| Crystal | Space group | System | Theory | Result |
|---|---|---|---|---|
| CrSn3Ge3Te7 | R3 | (3-2-12) surface, slab: large | r²SCAN | H adsorption energy (r2SCAN) 0.35 eV; CO adsorption energy (r2SCAN) -0.74 eV; ΔE(H*) − ΔE(CO*) computed with r2SCAN 1.09 eV |
| Ta3MoS6 | P63/mcm | (0001) surface, slab: large | r²SCAN | H adsorption energy (r2SCAN) -0.53 eV |
| Ti8CN2 | C2/m | (001) surface | r²SCAN | H adsorption energy (r2SCAN) -1.48 eV |
| MnAu6Al2 | C2/m | (310) surface, slab: large | r²SCAN | H adsorption energy (r2SCAN) -0.05 eV; CO adsorption energy (r2SCAN) -0.63 eV; ΔE(H*) − ΔE(CO*) computed with r2SCAN 0.58 eV |
| Co7Si18 | R-3m | (0001) surface, slab: large | r²SCAN | H adsorption energy (r2SCAN) -0.85 eV; S adsorption energy (r2SCAN) -1.31 eV; difference in adsorption energies (H minus S) at the r²SCAN level 0.46 eV |
| UBC | Cmcm | (111) surface, slab: large | r²SCAN | H adsorption energy (r2SCAN) -0.92 eV |
| Hf2CuZnGe2 | P42/mmc | (112) surface | r²SCAN | H adsorption energy (r2SCAN) -0.36 eV |
| ZrNb7In20 | Cmcm | (112) surface | r²SCAN | H adsorption energy (r2SCAN) -0.31 eV; N adsorption energy (r2SCAN) -0.57 eV; difference in adsorption energies (H minus N) at the r²SCAN level 0.25 eV |
| GaMoO2 | P2/c | (100) surface | r²SCAN | H adsorption energy (r2SCAN) 1.31 eV |
| CsNi4As2 | R-3m | (0001) surface, slab: large | r²SCAN | H adsorption energy (r2SCAN) 0.33 eV |
| MnPt | P4/mmm | (101) surface | r²SCAN | H adsorption energy (r2SCAN) -0.58 eV; O adsorption energy (r2SCAN) 0.25 eV; difference in adsorption energies (H minus O) at the r²SCAN level -0.83 eV |
| MnFe6Co4Al | Pmm2 | (001) surface, slab: large | r²SCAN | H adsorption energy (r2SCAN) -0.02 eV; N adsorption energy (r2SCAN) -1.26 eV; difference in adsorption energies (H minus N) at the r²SCAN level 1.25 eV |
| NiSn2 | Fm-3m | (111) surface, slab: large | r²SCAN | H adsorption energy (r2SCAN) 0.04 eV; CO adsorption energy (r2SCAN) -0.89 eV; ΔE(H*) − ΔE(CO*) computed with r2SCAN 0.93 eV |
| Y6ThSe8 | Fm-3m | (100) surface, slab: large | r²SCAN | H adsorption energy (r2SCAN) -0.44 eV |
| Mn2Al3 | I4/mmm | (001) surface, slab: large | r²SCAN | H adsorption energy (r2SCAN) -0.32 eV; N adsorption energy (r2SCAN) -1.34 eV; difference in adsorption energies (H minus N) at the r²SCAN level 1.02 eV |
| NiAs-type MnSb | P63/mmc | (10-12) surface, slab: large | r²SCAN | H adsorption energy (r2SCAN) -0.06 eV; CO adsorption energy (r2SCAN) -0.60 eV; ΔE(H*) − ΔE(CO*) computed with r2SCAN 0.54 eV |